Simulation summary

- BaAuAl₂Ge (I4mm, no. 107): r2SCAN resistivity–mean free path product along the worst axis 77.7 ×10⁻¹⁶ Ω m²
- Hf₄RhCu (P4/mmm, no. 123): r2SCAN resistivity–mean free path product along the worst axis 27.1 ×10⁻¹⁶ Ω m²
- Y₂ScPtAu₂In₃ (Amm2, no. 38): r2SCAN resistivity–mean free path product along the worst axis 42.3 ×10⁻¹⁶ Ω m²
- Sc₂Cu₄Zn₅ (Fmmm, no. 69): r2SCAN resistivity–mean free path product along the worst axis 25.8 ×10⁻¹⁶ Ω m²
- CePt₂Ge₂ (P4/nmm, no. 129): r2SCAN resistivity–mean free path product along the worst axis 34.8 ×10⁻¹⁶ Ω m²
- ordered Hf₀.₅Zr₀.₅In (Cmmm, no. 65): r2SCAN resistivity–mean free path product along the worst axis 16.9 ×10⁻¹⁶ Ω m²
- Ca₂Rh₂ZnSn₃ (Cm, no. 8): r2SCAN resistivity–mean free path product along the worst axis 22.9 ×10⁻¹⁶ Ω m²
- BaRh₂Zn₂ (I4/mmm, no. 139): r2SCAN resistivity–mean free path product along the worst axis 28.4 ×10⁻¹⁶ Ω m²
- CaScGe₂ (Amm2, no. 38): r2SCAN resistivity–mean free path product along the worst axis 66.5 ×10⁻¹⁶ Ω m²
- MgMn₂Pd₉ (P4/mmm, no. 123): r2SCAN resistivity–mean free path product along the worst axis 16.7 ×10⁻¹⁶ Ω m²
- Y₂Rh₂Zn (Immm, no. 71): r2SCAN resistivity–mean free path product along the worst axis 19.9 ×10⁻¹⁶ Ω m²
- LaRhIrAl₅ (Imm2, no. 44): r2SCAN resistivity–mean free path product along the worst axis 23.1 ×10⁻¹⁶ Ω m²